formula, space group, case, theory, remark, electronic DOS in a window of about ±0.4 eV centered on the Fermi energy [states/eV per atom]
TiSi, Cmmm, "neutral vacancy on the Si sublattice (VSi), under +0.8% of biaxial strain in the (010) plane, 32-atom cell", PBEsol, -, 0.665
W3Re, Pm-3n, -, PBE, doubtful, 0.714